Calculated properties

rVV10 gives a lead-on-indium substitution in Bi2In2Se5 (P-3m1) (1 out of 14) a unit-cell edge length a of 4.245 Å, a lattice constant c of 16.66 Å and a change in average atomic volume of 1.371 %.